Pb2FeBiO6(010) slab (space group No. 12), 8.5 Å thick film | hybrid DFT (HSE06) (remark: not the ground state) | net magnetic moment μ: 0.37 μ_B/atom
Pd4CoCu3O8 (space group No. 166) | DFT (r2SCAN) | net magnetic moment μ: 0.31 μ_B/atom
La2AuGe, (110)-oriented film, around 10 Å in thickness, indices relative to the ordered structure's axes, outermost La exchanged for Ce | DFT (r2SCAN) | net magnetic moment μ: 0.48 μ_B/atom
YTiGe(100) slab (space group No. 139), 8.0 Å thick film | DFT (PBEsol) | net magnetic moment μ: 0.17 μ_B/atom
Rh4CoAl5 (space group No. 123) | DFT (PBEsol) | net magnetic moment μ: 0.03 μ_B/atom
ordered Fe4NiIn1.5Ga0.5 (space group No. 6) | SOGGA11 | net magnetic moment μ: 1.24 μ_B/atom
CoPt5 (space group P4/mmm) | hybrid DFT (HSE06) | net magnetic moment μ: 0.73 μ_B/atom
Zr3Mn3Ge2Si(10-10) slab (space group No. 189), 22.7 Å thick film | HSEsol | net magnetic moment μ: 0.96 μ_B/atom
Y2FeCo3(10-10) slab (space group No. 194), 8.8 Å thick film | optPBE-vdW | net magnetic moment μ: 0.82 μ_B/atom
MnFe2PdNi2, (110)-oriented film, around 7 Å in thickness, indices relative to the ordered structure's axes, outermost Mn exchanged for V | DFT (PBEsol) (remark: doubtful) | net magnetic moment μ: 1.21 μ_B/atom
Co3Ag(11-20) slab (space group No. 187), 3.9 Å thick film | hybrid DFT (HSE06) | net magnetic moment μ: 1.55 μ_B/atom
Ni7Li3Cu2 (space group No. 25) | WC | net magnetic moment μ: 0.21 μ_B/atom